GGA-PBEsol predicts that KLaHf$_2$O$_6$ (space group I$\bar{4}$2m) has a volume of 13.5 Å³ per atom.
MACE-MPA-0 (machine-learned potential) predicts that ScGa$_2$AlO$_6$ (space group R3) has a volume of 10.1 Å³ per atom.